Calculations on KNb2Cl11 (P-1) with r2SCAN+rVV10 yield an energy above hull of 1 meV/atom, a cohesive energy of 3.77 eV/atom and a density of 2.76 g/cm³.
With r2SCAN with spin–orbit coupling, we obtain for Sn2ClF3 (P213) a valence spin splitting of 7 meV, a conduction spin splitting of 31 meV and a conduction spin splitting coefficient α of 0.34 eV Å.
With r2SCAN+rVV10, we obtain for C5H9LiO2 (P21/c) an elastic constant (C44) of 7.7 GPa, an elastic constant (C55) of 5.7 GPa, an elastic constant (C66) of 7.0 GPa, an elastic constant (C15) of -4.0 GPa, an elastic constant (C25) of -0.4 GPa and an elastic constant (C35) of 0.0 GPa.
Calculations on Sc3Zn3Al (Imm2) with DFT (r2SCAN) yield a mean Bader charge (Sc) of 1.39 e, a mean Bader charge (Zn) of -1.39 e and a mean Bader charge (Al) of 0.02 e.